Calculations on a vacant B site (Vac<sub>B</sub>) in cubic boron nitride (charge -2, spin 1/2, about C3v symmetry, nucleus: B with 4 N at 1.52 to 1.59 Å, 1.52 Å from the atom with the most spin, mean of 3 alike) with r2SCAN on HSE06 geometries yield a ¹¹B quadrupolar coupling constant C<sub>Q</sub> of 0.57 MHz and a N↑ − N↓ in the atom's Voronoi cell of -0.009 electrons.
With r2SCAN on HSE06 geometries, we obtain for the B-N pair (B<sub>Si</sub>–N<sub>O</sub>) in quartz (silica) in P3<sub>2</sub>21, No. 154 (charge -1, spin 1/2, about C1 symmetry, nucleus: B with 3 O at 1.47 Å and 1 N at 1.53 Å, part of the defect, 1.53 Å from the atom with the most spin) a ¹¹B quadrupolar coupling constant C<sub>Q</sub> of -0.64 MHz and a N↑ − N↓ in the atom's Voronoi cell of -0.008 electrons.